| Compound | Space group | Case | Theory | Remark | Result |
|---|---|---|---|---|---|
| IrO2 | - | (001) film, about 10 Å thick, with Sn for the outermost Ir | DFT (PBEsol) | - | mean nearest-neighbour distance 1.959 Å; nearest-neighbour distance from a substitution site to the rest of the slab 2.004 Å |
| SrTaNO2(010) slab | Pmc2_1 | 23.0 Å film | DFT (PBEsol) | - | mean nearest-neighbour distance 2.052 Å; film thickness t from the outermost nuclear positions 22.06 Å; shortest interatomic distance 1.787 Å |
| In2AlSb3(11-20) slab | P3m1 | 9.1 Å film | r2SCAN meta-GGA | - | mean nearest-neighbour distance 2.744 Å; film thickness t from the outermost nuclear positions 7.647 Å; shortest interatomic distance 2.655 Å |
| TaAl(10-10) slab | R-3m | 6.7 Å film | DFT (PBE) | - | mean nearest-neighbour distance 2.775 Å; film thickness t from the outermost nuclear positions 4.919 Å; shortest interatomic distance 2.760 Å |
| LiMnS2 | R-3m | (11-20) surface, 3.5 Å film | DFT (PBE) | not the ground state | mean nearest-neighbour distance 2.311 Å; film thickness t from the outermost nuclear positions 1.985 Å; shortest interatomic distance 2.285 Å |
| Co(111) slab | Fm-3m | 22.0 Å film | DFT (PBEsol) | - | mean nearest-neighbour distance 2.426 Å; film thickness t from the outermost nuclear positions 19.92 Å; shortest interatomic distance 2.398 Å |
| Ti5C2N3(100) slab | C2/m | 10.1 Å film | DFT (PBEsol) | - | mean nearest-neighbour distance 2.011 Å; film thickness t from the outermost nuclear positions 9.378 Å; shortest interatomic distance 1.938 Å |
| RbLiF2(001) slab | C2/c | 11.6 Å film | DFT (PBEsol) | - | mean nearest-neighbour distance 2.045 Å; film thickness t from the outermost nuclear positions 10.49 Å; shortest interatomic distance 1.746 Å |
| Ta(001) slab | Im-3m | 6.6 Å film | DFT (PBEsol) | - | mean nearest-neighbour distance 2.769 Å; film thickness t from the outermost nuclear positions 4.666 Å; shortest interatomic distance 2.769 Å |
| NaBiS2 | Fdd2 | (100) surface, 4.1 Å film | DFT (PBE) | - | mean nearest-neighbour distance 2.584 Å; film thickness t from the outermost nuclear positions 1.736 Å; shortest interatomic distance 2.536 Å |
| IrCoGeSi(001) slab | P2_1 | 14.1 Å film | r2SCAN meta-GGA | - | mean nearest-neighbour distance 2.332 Å; film thickness t from the outermost nuclear positions 12.44 Å; shortest interatomic distance 2.251 Å |
| FeCoNi | I4mm | (100) surface, 6.1 Å film | DFT (PBEsol) | - | mean nearest-neighbour distance 2.372 Å; film thickness t from the outermost nuclear positions 4.756 Å; shortest interatomic distance 2.322 Å |
| Nb2WMo2(100) slab | C2/m | 19.5 Å film | DFT (PBEsol) | - | mean nearest-neighbour distance 2.679 Å; film thickness t from the outermost nuclear positions 17.93 Å; shortest interatomic distance 2.580 Å |
| BN | Fmm2 | sheet, 4 layers | rev-vdW-DF2 | - | mean nearest-neighbour distance 1.451 Å; thickness excluding van der Waals radii 9.910 Å; average interlayer spacing 3.303 Å |
| CoB4 | Pnnm | (010) surface, 5.3 Å film | DFT (PBEsol) | - | mean nearest-neighbour distance 1.742 Å; film thickness t from the outermost nuclear positions 4.632 Å; shortest interatomic distance 1.643 Å |
| rutile HfO2(001) slab | - | 11.3 Å film | DFT (PBE) | - | mean nearest-neighbour distance 2.017 Å; film thickness t from the outermost nuclear positions 9.675 Å; shortest interatomic distance 1.941 Å |